Computed values

With MACE-MPA-0 (machine-learned potential), we obtain for monoclinic K3TaNb2O9 (Cm) (+2% biaxial strain in the (100) plane) a strain energy of 6.684 meV/atom and an average in-plane normal stress (+ tensile, − compressive) of 3.802 GPa.
Calculations on monoclinic Si2CO6 (C2) (+2% uniaxial strain along [010]) with SevenNet-l3i5 (machine-learned potential) yield a strain energy of 1.648 meV/atom and a uniaxial stress (tension positive) of 2.485 GPa.
With PET-OMat-S+D3(BJ) (machine-learned potential), we obtain for 3R-MoS2 (R3m) (+2.4% uniaxial strain along [11-20]) a strain energy of 5.462 meV/atom and a uniaxial stress (tension positive) of 4.178 GPa.
Calculations on monoclinic HfZrTiSiO8 (P2) (-1% biaxial strain in the (100) plane) with DFT-PBEsol yield a strain energy of 1.795 meV/atom and an average in-plane normal stress (+ tensile, − compressive) of -2.244 GPa.
Calculations on monoclinic TiSiC2 (Cm) (+1.6% biaxial strain in the (001) plane) with PET-OMat-S (machine-learned potential) yield a strain energy of 5.979 meV/atom and an average in-plane normal stress (+ tensile, − compressive) of 4.960 GPa.
With GFN1-xTB (tight binding), we obtain for trigonal Ge3Si (P3m1) (+0.75% biaxial strain in the (0001) plane) a strain energy of 1.233 meV/atom and an average in-plane normal stress (+ tensile, − compressive) of 1.107 GPa.
Calculations on SnSiGe (Cm) (+1.6% biaxial strain in the (100) plane) with DFT-PBE yield a strain energy of 5.251 meV/atom and an average in-plane normal stress (+ tensile, − compressive) of 1.948 GPa.
With PET-OMAD-S (machine-learned potential), we obtain for trigonal In7AlP3Sb5 (P3m1) (+1.6% biaxial strain in the (0001) plane) a strain energy of 4.146 meV/atom and an average in-plane normal stress (+ tensile, − compressive) of 1.365 GPa.
Calculations on C40 VSi2 (-2.4% uniaxial strain along [11-20]) with DFT-r2SCAN (remark: doubtful) yield a strain energy of 9.336 meV/atom.
Calculations on tetragonal Sn2Si3Ge5 (I-4m2) (+2.4% biaxial strain in the (001) plane, other dimensions held) with rSCAN (remark: doubtful) yield a strain energy of 13.58 meV/atom.
Calculations on CuAu-ordered GaAlN2 (-1.5% biaxial strain in the (110) plane) with DFT-PBEsol yield a strain energy of 4.292 meV/atom and an average in-plane normal stress (+ tensile, − compressive) of -4.240 GPa.
With CHGNet 0.3.0 (machine-learned potential), we obtain for TlSe-type TlInTe2 (I4/mcm) (+1% biaxial strain in the (110) plane) a strain energy of 0.242 meV/atom and an average in-plane normal stress (+ tensile, − compressive) of 0.102 GPa.